Fm-3m TaN(100) on P-6m2 WC(10-10), fit 2 by r2SCAN+rVV10 → ideal work of separation 4.31 J m⁻², shortest nearest-neighbour distance across the interface 2.03 Å, work function difference (TaN minus WC) -2.39 eV
I4/mmm Na2HgO2(001) on P42/mnm MgF2(100) by r2SCAN+rVV10 → ideal work of separation 0.215 J m⁻², shortest nearest-neighbour distance across the interface 2.33 Å, interface dipole -0.237 eV
a-HfSiO4 with a Ru3W metal gate by r2SCAN with HSE06 band edges (remark: a learned potential made the glass; doubtful) → p-type SBH 4.23 eV
film of tetragonal Ba4As2O (001) on tetragonal hafnium oxide (100), lattice match 2 by r2SCAN+rVV10 → ideal work of separation 1.42 J m⁻², shortest nearest-neighbour distance across the interface 2.49 Å, interface dipole -0.526 eV
Cmcm Al2TiO5(010) on P42/nmc ZrO2(101) by r2SCAN+rVV10 → ideal work of separation 1.71 J m⁻², shortest nearest-neighbour distance across the interface 1.82 Å, interface dipole 0.822 eV
film of fluorite-type nickel disilicide (111) on orthorhombic Ta3I7 (001) by r2SCAN+rVV10 → shortest nearest-neighbour distance across the interface 2.72 Å, interface dipole 0.118 eV
YIn(BO3)2 (R-3) by r2SCAN → density 4.77 g cm⁻³, energy relative to the most stable decomposition products 15 meV/atom, crystal binding energy relative to isolated atoms 6.41 eV atom⁻¹
orthorhombic arsenic pentoxide (101)/monoclinic ditellurium pentoxide (10-1) junction by r2SCAN+rVV10 with HSE06 band edges → valence band step from Te2O5 to As2O5 0.251 eV, conduction band step from Te2O5 to As2O5 0.705 eV
film of cubic cadmium sulfide (110) on cubic indium antimonide (110) by r2SCAN+rVV10 → ideal work of separation 0.445 J m⁻², shortest nearest-neighbour distance across the interface 2.52 Å, interface dipole 0.470 eV
P42/nmc ZrO2(001) on Fm-3m BaSe(100), fit 2 by r2SCAN+rVV10 → ideal work of separation 0.527 J m⁻², shortest nearest-neighbour distance across the interface 2.70 Å, interface dipole 1.14 eV
Ga0.4375In0.5625As/Al0.375In0.625As, (001) orientation, at the in-plane lattice constant of InP by HSE06 + SOC → conduction band step from Ga0.4375In0.5625As to Al0.375In0.625As 0.374 eV, valence band step from Al0.375In0.625As to Ga0.4375In0.5625As 0.174 eV, calculated energy gap of Ga0.4375In0.5625As 0.601 eV, calculated energy gap of Al0.375In0.625As 1.15 eV
P42/nmc HfO2(001) on R-3c Cr2O3(0001) by r2SCAN+rVV10 with HSE06 band edges → valence band step from Cr2O3 to HfO2 -2.04 eV, conduction band step from Cr2O3 to HfO2 -0.278 eV
titanium digermanide/cadmium telluride (001) Schottky junction by r2SCAN → interface energy 0.893 J m⁻²
film of δ-NbN (100) on perovskite praseodymium scandate (100) by r2SCAN+rVV10 → shortest nearest-neighbour distance across the interface 2.05 Å, interface dipole 0.168 eV
film of hexagonal niobium disilicide (0001) on cubic rubidium hexachloroplatinate (111) by r2SCAN+rVV10 (remark: this method failed a lab check: work of separation) → ideal work of separation 0.942 J m⁻²
TlIn3Se4 (I422) by r2SCAN → ΔH_f -0.6 eV atom⁻¹
tin (101)/1L zirconium disulfide by r2SCAN+rVV10 → work of separation without relaxation 0.476 J m⁻², vertical distance between the monolayer and the surface 2.77 Å, WF of the contact 4.29 eV, change in E_vac after adding the 2D layer 1.00 eV
titanium/AlGaAs2 (110) Schottky junction by r2SCAN → interface energy -0.831 J m⁻²
film of bcc tantalum (110) on rhombohedral barium titanate (11-20) by r2SCAN+rVV10 → shortest nearest-neighbour distance across the interface 2.08 Å, interface dipole 1.39 eV
tetragonal PZT 50/50 (110) [perovskite (100)]/orthorhombic calcium zirconate (010) junction by r2SCAN+rVV10 with HSE06 band edges → valence band step from CaZrO3 to Pb2ZrTiO6 1.15 eV
Cu2SnTe3 (Imm2), partner: sapphire(0001), face: (0 1 0) by r2SCAN → r2SCAN work of adhesion W_ad to α-Al₂O₃(0001) 0.19 J m⁻²
film of hexagonal tantalum diboride (0001) on monoclinic AlGa3N4 (010) [wurtzite (11-20)] by r2SCAN+rVV10 (remark: this method failed a lab check: work of separation) → ideal work of separation 3.00 J m⁻²
In0.5Al0.125Ga0.375As/Ga0.125In0.875P, (001) orientation, at the in-plane lattice constant of In0.375Ga0.625As by HSE06 + SOC → conduction band step from In0.5Al0.125Ga0.375As to Ga0.125In0.875P 0.171 eV, valence band step from Ga0.125In0.875P to In0.5Al0.125Ga0.375As 0.423 eV, calculated energy gap of In0.5Al0.125Ga0.375As 0.858 eV, calculated energy gap of Ga0.125In0.875P 1.45 eV
molybdenum diselenide/WTeSe heterobilayer by r2SCAN+rVV10 with HSE06 band edges → conduction band step from WTeSe to MoSe2 0.0892 eV
film of cubic barium zirconate (110) on tetragonal cadmium tin arsenide (100), lattice match 3 by r2SCAN+rVV10 → ideal work of separation 0.636 J m⁻², shortest nearest-neighbour distance across the interface 2.10 Å, interface dipole -0.938 eV
film of cubic boron arsenide (110) on rhombohedral copper aluminum oxide (01-12) by r2SCAN+rVV10 → ideal work of separation 0.486 J m⁻², shortest nearest-neighbour distance across the interface 1.47 Å, interface dipole 0.731 eV
Pm-3m HoMg(100) on I-42d CaGeN2(001) by r2SCAN+rVV10 with HSE06 band edges (remark: this method failed a lab check: a barrier's change between two metals on one substrate; 4f levels left out) → n-type SBH 1.27 eV, p-type SBH 2.74 eV
film of rhombohedral RbLuS2 (0001) on cubic ceria (111) by r2SCAN+rVV10 → ideal work of separation 0.451 J m⁻², shortest nearest-neighbour distance across the interface 3.23 Å, interface dipole -3.21 eV
In4Bi3Sb (P-43m), partner: MgO(001), face: (1 1 0) by r2SCAN → work of adhesion to the (001) face of MgO calculated with the r²SCAN meta-GGA 0.09 J m⁻², wetting ratio on MgO(001) (r2SCAN) 0.12
film of tetragonal TaMoN (001) on MoSi2-type OsAl2 (001) by r2SCAN+rVV10 (remark: this method failed a lab check: work of separation) → ideal work of separation 3.99 J m⁻²
MoTeSe/PtSeS heterobilayer by r2SCAN+rVV10 with HSE06 band edges (remark: this method failed a lab check: barrier for holes) → valence band step from MoTeSe to PtSeS -0.884 eV
film of cubic lanthanum aluminate (110) on monoclinic Bi2Se3O10 (100) by r2SCAN+rVV10 → ideal work of separation 0.739 J m⁻², shortest nearest-neighbour distance across the interface 1.99 Å, interface dipole -0.818 eV